Calculated properties

reaction Cu(P(CH3)3)Cp(g) + 5/18 Al(C2H5)3(g) → Cu(s) + 5/18 Al(C2H5)2Cp(g) + 5/6 CpH(g) + P(CH3)3(g); ωB97M-V with measured sublimation enthalpies (remark: this method missed its lab check); reaction enthalpy at 298 K: -0.12 eV
amorphous In-Zn oxide (In:Zn = 5:1), O atom (bonded to 4 In; 3.91 Å from the defect) at an O vacancy holding two H (charge 0; as two H on metals; the missing O was bonded to 3 In; nearest metals In at 1.8 Å, In at 2.2 Å, In at 2.3 Å, In at 3.1 Å and In at 3.3 Å); r2SCAN (remark: such values missed their lab check; a learned potential made the glass; includes a lasting rearrangement of the glass); quadrupole coupling C_Q of ¹⁷O: 2.71 MHz; field-gradient asymmetry η: 0.69
a-In–Ga–Zn–O with cation ratio In:Ga:Zn = 2:3:1, O atom (bonded to 1 In, 1 Ga and 2 Zn; 3.69 Å from the defect) at an O vacancy holding one H (charge -1; as H on metal; the missing O was bonded to 1 In, 2 Ga and 1 Zn; nearest metals Zn at 1.6 Å, Ga at 2.0 Å, Ga at 2.1 Å, In at 2.5 Å and Ga at 2.9 Å); LAK on r²SCAN geometries (remark: such values missed their lab check; a learned potential made the glass; it may ionize in a larger cell; metals trap two of the electrons, and in HSE06 such forms are almost never as stable as charge +1); quadrupole coupling C_Q of ¹⁷O: -3.71 MHz
aluminum nitride, vacancy–Hf defect pair (V_N–Hf_Al), charge 0, spin 1, about Cs symmetry, nucleus: Al with 3 N at 1.89 to 1.92 Å, 2.84 Å from the atom with the most spin; HSE06 (remark: the isotropic part lacks core polarization); isotropic ²⁷Al hyperfine coupling a: 82.2 MHz; axial ²⁷Al hyperfine coupling b (A∥ = a + 2b): 8.10 MHz
clean W(110) surface after addition of 3.5 F/nm², recoil ejection of WF from the surface, kick along the outward normal to the group WF as a whole with ligands that it shared with its neighbours, which has 10 W-W and 1 F-W bonds to the surface and whose W lies 1.57 Å below the highest atom, 0.85 nm² cell at 0 K, one trajectory after a recoil of 11.69 eV; r²SCAN molecular dynamics; kinetic energy of the WF along the normal (at 16.15 fs): 10.42 eV; kinetic energy of the WF along the normal (at 33.42 fs): 8.71 eV; kinetic energy of the WF along the normal (at 49.95 fs): 7.10 eV; kinetic energy of the WF along the normal (at 72.26 fs): 4.79 eV; kinetic energy of the WF along the normal (at 96.81 fs): 3.14 eV; kinetic energy of the WF along the normal (at 131.26 fs): 1.73 eV
AlN:S (P63mc, [S] = 1.3×10²¹ cm⁻³, 2.78% of N sites), periodic array of neutral dopants, at the undoped r2SCAN lattice, site symmetry m, no spin-orbit coupling; LAK on r²SCAN geometries (remark: not checked against measurements; one dopant per cell can't show mixed charge states); number of free carriers per dopant in the host's bands: 0.00
gaseous ZnCp2, name: bis(cyclopentadienyl)zinc; G0W0@ωB97X-D3(BJ)//ωB97X-D3(BJ); binding energy of occupied level 1 (counted from the highest, with levels of like energy grouped): 7.8 eV
amorphous ternary oxide containing indium and gallium in a mole ratio of 1 to 5, H atom (of a hydroxyl; nearest O at 1.040 and 1.42 Å; its O has Ga at 1.87 Å (which has 5 O), In at 2.19 Å (6 O)) at interstitial H (charge +1; as a hydroxyl; nearest metals Ga at 2.3 Å, Ga at 2.5 Å, In at 2.5 Å, Ga at 2.6 Å and Ga at 3.0 Å); HSE06 on r²SCAN geometries (remark: such values missed their lab check, which had only other elements; a learned potential made the glass); quadrupole coupling C_Q of ²H: 0.116 MHz; field-gradient asymmetry η: 0.09